Calculated properties

The recoil ejection of HfCl4 from the surface of reconstructed bare m-HfO2 (001), with O swapped for 2 Cl at 5.7 nm⁻² (kick along the outward normal to the group HfCl4 as a whole with ligands that it shared with its neighbours, which has 1 Hf-O and 2 Cl-Hf bonds to the surface and whose Hf lies 1.98 Å below the highest atom, 1.06 nm² cell at 0 K, one trajectory after a recoil of 3.703 eV) was studied in r2SCAN molecular dynamics (remark: may be off, as the trajectory didn't conserve energy well), where its sphere-integrated magnetic moment on the HfCl4 fragment after 38.04 fs equals 0.00 μ_B, its sphere-integrated magnetic moment on the HfCl4 fragment after 83.04 fs equals 0.00 μ_B, its sphere-integrated magnetic moment on the HfCl4 fragment after 152.04 fs equals 0.00 μ_B, its sphere-integrated magnetic moment on the HfCl4 fragment after 233.04 fs equals 0.00 μ_B, its sphere-integrated magnetic moment on the HfCl4 fragment after 320.03 fs equals 0.00 μ_B and its sphere-integrated magnetic moment on the HfCl4 fragment after 407.03 fs equals 0.00 μ_B.
Within harmonic transition-state theory on rev-vdW-DF2, the reaction Zr(MeCp)2(CH3)* → Zr(MeCp)2* + CH3* on Si-terminated ZrSi2(021) (axes c < a < b) (remark: this method missed its lab check on barriers; the barrier may be too low, as DFT didn't follow the whole path) is found to have a log10 of the forward rate constant in s⁻¹ at 200 °C of 8.1, a log10 of the forward rate constant in s⁻¹ at 300 °C of 9.0, a log10 of the forward rate constant in s⁻¹ at 400 °C of 9.7 and a log10 kb (s⁻¹ per site, unit coverages) at 300 °C of -2.0.
A H–F defect pair (H_i–F_i) in bixbyite indium oxide (space group Ia-3) (net spin 1 μB at charge +1 and 0 μB at charge 0) was studied in HSE06 (remark: the host itself traps this carrier about as well), where its (+1/0) defect level above the top of the valence band equals 0.30 eV and its donor ionization energy (+1/0) equals 2.31 eV.
Within r2SCAN, Fe on Al's site at the Al core of the 90° Shockley partial in AlAs (space group F-43m) (Burgers vector 1/6⟨112⟩, line along ⟨110⟩, glide plane (111), core structure: glide set, with the double-period reconstruction, one defect per 16.1 Å of line) (remark: this method missed its lab check in Si; includes the potential of a charged line, which depends on the cell) is found to have an Eb to the dislocation (Eb > 0 attractive), EF at midgap, q_core = +1, q_bulk = -1 of 0.87 eV and a segregation energy to the dislocation for charge state -1, sign chosen so that positive means attraction of 0.04 eV.